First-principles data

PBE+D4 gives Ag7LiO4 [C2/m] a calculated min. direct gap of 0.467 eV.

MACE-MPA-0 (machine-learned potential) gives Bi2Zn3 [Pn-3m] (at 3 GPa) a volume per atom of 27 A^3/atom.